Simulation summary

Task: estimate the HSE06 ΔSCF on r²SCAN+rVV10 geometries result for an O atom (in C3H9OSi; bonded to C and Si; accepting an H bond from O) of the adsorbed product of the step O-H* + SiHMe(OEt)2 → O-SiHMe(OEt)* + EtOH on amorphous SiO2 with 4.1 OH per nm² (coverage 0.69 per nm²) (remark: its lab check passed, but had no case like this; one small patch, and a learned potential made the glass; the surface is metastable, as it has a lower form; the product may have lower forms).
Answer: O 1s BE (vs. E_vac of the adsorbate-free surface, one-point calibration to experiment) 538.08 eV and O 1s binding energy shift relative to the substrate peak -0.09 eV

Q: What does HSE06 ΔSCF on r²SCAN+rVV10 geometries give for a surface O atom (bonded to 2 Hf, and to Al of the adsorbate; 0.4 Å below the adsorbate-free surface's top heavy atom) beside reacted AlCl3 (split into AlCl2 (on Hf and O) and Cl (on Hf)) on monoclinic HfO2(001) hydroxylated to 7.6 bridged OH groups/nm² (adsorbed at a surface density of 0.95 × 10¹⁴ per cm²) (remark: its lab check passed, but had no case like this; other products may be lower)?
A: The O 1s BE (vs. E_vac of the adsorbate-free surface, one-point calibration to experiment) is 535.45 eV and the O 1s binding energy shift relative to the substrate peak is 0.14 eV.